First-principles data

compound & system & method & remark & thermodynamic threshold (T = 0 K) [eV] \\
\hline
gas-phase ion-pair formation e⁻ + FeCp(CO) → FeCp⁻ + CO⁺ + e⁻ & - & r2SCAN-D4//ωB97X-D3(BJ) & not checked against measurements & 15.31 \\
the gas-phase dissociative ionization e⁻ + SiMe2(OSiMe3)2 → CH3Si(O)(CH3)OSi(CH3)3 + SiMe3⁺ + 2 e⁻ & parent molecule: octamethyltrisiloxane & B2GP-PLYP-D3(BJ)//ωB97X-D3(BJ) & not checked against measurements & 12.13 \\
gas-phase ion-pair formation e⁻ + GeMe3(NCO) → GeMe2(NCO)⁺ + CH3⁻ + e⁻ & - & r2SCAN-D4//ωB97X-D3(BJ) & not checked against measurements & 10.16 \\
gas-phase dissociative electron attachment e⁻ + InH(OMe) → In(OMe)⁻ + H & - & CCSD(T)//ωB97X-D3(BJ) & not checked against measurements & 0.67 \\
the gas-phase ion-pair formation e⁻ + GaH2(PH3) → GaH(PH3)⁺ + H⁻ + e⁻ & - & PBE0-D3(BJ)//ωB97X-D3(BJ) & not checked against measurements & 8.56 \\
gas-phase dissociative ionization e⁻ + dmbd → CH3CCH2⁺ + CH3CCH2 + 2 e⁻ & parent molecule: 2,3-dimethyl-1,3-butadiene & CCSD(T)//ωB97X-D3(BJ) & - & 12.23 \\
gas-phase electron-impact dissociative ionization e + WCl$_5$(C$_2$H$_4$) → WCl$_4$(C$_2$H$_4$)⁺ + Cl + 2e & - & r2SCAN-D4//ωB97X-D3(BJ) & not checked against measurements & 10.54 \\
dissociative electron attachment to gas-phase CClI yielding CCl⁻ + I & - & r2SCAN-D4//ωB97X-D3(BJ) & not checked against measurements & 0.66 \\
gas-phase dissociative ionization e⁻ + YCl2(NEtMe) → YCl(NEtMe)⁺ (rearranged) + Cl + 2 e⁻ & - & PBE0-D3(BJ)//ωB97X-D3(BJ) & not checked against measurements & 10.86 \\
gas-phase ion-pair formation e⁻ + SiH2(SiMe3) → SiH2⁻ + SiMe3⁺ + e⁻ & - & PBE0-D3(BJ)//ωB97X-D3(BJ) & not checked against measurements & 7.71 \\
gas-phase dissociative ionization e⁻ + Zr(NH2)3(NMe2) → Zr(NH2)3⁺ + NMe2 + 2 e⁻ & - & r2SCAN-D4//ωB97X-D3(BJ) & not checked against measurements & 9.22 \\
gas-phase dissociative ionization e⁻ + GeH(OMe)3 → GeH(OMe)2⁺ + OCH3 + 2 e⁻ & - & B2GP-PLYP-D3(BJ)//ωB97X-D3(BJ) & not checked against measurements & 10.88 \\
gas-phase electron-impact dissociative ionization e + C$_6$F$_{14}$ → CF$_3$CF$_2$CF$_2$CF$_2$CF$_2$CF$_2$⁺ + F + 2e & parent molecule: perfluorohexane & ωB97M-V//ωB97X-D3(BJ) & - & 14.13 \\
the gas-phase ion-pair formation e⁻ + CoF(CO) → Co(CO)⁺ + F⁻ + e⁻ & - & r2SCAN-D4//ωB97X-D3(BJ) & not checked against measurements & 9.56 \\
gas-phase dissociative ionization e⁻ + HfCl3(StBu) → HfCl2(StBu) + Cl⁺ + 2 e⁻ & - & B2GP-PLYP-D3(BJ)//ωB97X-D3(BJ) & not checked against measurements & 18.24 \\
gas-phase dissociative ionization e⁻ + MgEt(OH) → Mg(OH) + C2H5⁺ + 2 e⁻ & - & PBE0-D3(BJ)//ωB97X-D3(BJ) & not checked against measurements & 10.41 \\